DFT results

compound & symmetry & method & result \\
\hline
monoclinic tin niobium fluoride SnNbF$_7$ & P2$_1$/m, No. 11 & r2SCAN+rVV10 & mean Bader basin volume (Sn) 18.9 Å³; mean Bader basin volume (Nb) 8.5 Å³; mean Bader basin volume (F) 13.1 Å³ \\
LaPdGa & Pnma & DFT (r2SCAN) & energy of formation -0.89 eV/atom \\
monoclinic intermetallic AgAuZn$_4$ & C2/m, No. 12 & DFT (r2SCAN) & colour CIELAB (L*) 87; colour CIELAB (a*) 2; colour CIELAB (b*) 1; colour CIELAB (C*) 2 \\
orthorhombic silver hafnium fluoride AgHfF$_5$ & Immm, No. 71 & DFT (r2SCAN) & volume 17.7 Å³/atom \\